First-principles data

At the phonons alone in r²SCAN, at 300 K level, LaReSi (P4/nmm) shows an electron mean free path at 300 K of 2.6 nm.
According to phonons alone in PBEsol, at 300 K, WC-type MoN (P-6m2) has an electron mean free path at 300 K of 3.2 nm.
At the phonons alone in PBEsol, at 300 K level, LaAuAl3 (I4mm, no. 107) shows an electron mean free path at 300 K of 16.6 nm.
According to phonons alone in PBEsol, at 300 K, PaNi (Cmcm, no. 63) has an electron mean free path at 300 K of 4.3 nm.
According to phonons alone in PBEsol, at 300 K, LiGe (P4/mmm, no. 123) has an electron mean free path at 300 K of 9.6 nm.
According to phonons alone in PBEsol, at 300 K, Sc2RhIr (Fm-3m, no. 225) has an electron mean free path at 300 K of 47.8 nm.
According to phonons alone in PBEsol, at 300 K, La2GeSiSe (R3m, no. 160) has an electron mean free path at 300 K of 5.7 nm.
According to phonons alone in PBEsol, at 300 K, YAlSi (P-6m2) has an electron mean free path at 300 K of 27.0 nm.